DFT results

| Compound | Symmetry | System | Method | Remark | Result |
|---|---|---|---|---|---|
| InP | F-43m | Ti on In's site at the P core of the 90° Shockley partial, Burgers vector 1/6⟨112⟩, line along ⟨110⟩, glide plane (111), core structure: glide set, with the double-period reconstruction, one defect per 16.7 Å of line | dielectric-dependent r2SCAN hybrid on r2SCAN geometries | the same calculation in r2SCAN missed its lab check in Si | dislocation binding energy of the defect with charge 0, positive if attractive 0.20 eV |
| Si (silicon) | Fd-3m | N_i at the Frank partial (vacancy type), Burgers vector 1/3⟨111⟩, line along ⟨110⟩, fault plane (111), core structure: 5/7 ring, with every atom fourfold, one defect per 15.4 Å of line | r²SCAN | this method missed its lab check | dislocation binding energy of the defect with charge 0, positive if attractive 2.48 eV; dislocation binding energy of the defect with charge +1, positive if attractive 2.41 eV; dislocation binding energy of the defect with charge -1, positive if attractive 2.50 eV |
| BAs (boron arsenide) | F-43m | substitutional P on the B site at the As-core 30° Shockley partial, Burgers vector 1/6⟨112⟩, line along ⟨110⟩, glide plane (111), core structure: glide set, with its core atoms paired along the line, one defect per 13.5 Å of line | HSE06 on r2SCAN geometries | the same calculation in r2SCAN missed its lab check in Si | dislocation binding energy for a Fermi level 0.12 eV above the valence band maximum, positive if attractive 0.16 eV; dislocation binding energy for a Fermi level 1.16 eV above the valence band maximum, positive if attractive 1.69 eV |
| Ge (germanium) | Fd-3m | C_Ge at a Lomer edge dislocation, Burgers vector 1/2⟨110⟩, line along ⟨110⟩, glide plane (001), core structure: 5/7 ring, one defect per 16.1 Å of line | dielectric-dependent r2SCAN hybrid on r2SCAN geometries | the same calculation in r2SCAN missed its lab check in Si; an electronic state is unsure; the crystal between the cell's cores is strongly sheared | dislocation binding energy of the defect with charge 0, positive if attractive 1.62 eV |
| GaAs (gallium arsenide) | F-43m | substitutional Ge on the As site at the Ga-core 30° Shockley partial, Burgers vector 1/6⟨112⟩, line along ⟨110⟩, glide plane (111), core structure: glide set, with its core atoms paired along the line, one defect per 16.0 Å of line | HSE06 on r2SCAN geometries | the same calculation in r2SCAN missed its lab check in Si; includes the potential of a charged line, which depends on the cell | dislocation binding energy for a Fermi level 0.42 eV above the valence band maximum, positive if attractive 0.60 eV; dislocation binding energy for a Fermi level 1.27 eV above the valence band maximum, positive if attractive 0.07 eV |
| GaN (gallium nitride) | P63mc | Ca replacing Ga at a mixed edge–screw threading dislocation with an a+c Burgers vector, b = (1/3)⟨11-23⟩, u = [0001], gliding on (1-100), lowest-energy core of those found, linear defect density 1/(10.4 Å) | dielectric-dependent r2SCAN hybrid on r2SCAN geometries | the same calculation in r2SCAN missed its lab check in Si; may not be converged with the cell's size | dislocation binding energy of the defect with charge -1, positive if attractive 2.70 eV |
| SiC | P63mc | Mo on Si's site at the Si core of the Frank partial of vacancy type, 4H polytype, Burgers vector 1/4[0001], line along ⟨11-20⟩, fault plane (0001), lowest core structure found, one defect per 12.3 Å of line | r²SCAN | this method missed its lab check in Si | dislocation binding energy for a Fermi level 0.57 eV above the valence band maximum, positive if attractive 1.51 eV; dislocation binding energy for a Fermi level 1.74 eV above the valence band maximum, positive if attractive 1.42 eV |
| AlAs (aluminum arsenide) | F-43m | Be on Al's site at the As core of the perfect 60° dislocation, Burgers vector 1/2⟨110⟩, line along ⟨110⟩, glide plane (111), core structure: glide set, with a 5/7 ring and a single period, one defect per 16.1 Å of line | HSE06 on r2SCAN geometries | the same calculation in r2SCAN missed its lab check in Si; includes the potential of a charged line, which depends on the cell | dislocation binding energy for a Fermi level 0.65 eV above the valence band maximum, positive if attractive 1.05 eV; dislocation binding energy for a Fermi level 1.65 eV above the valence band maximum, positive if attractive 0.03 eV |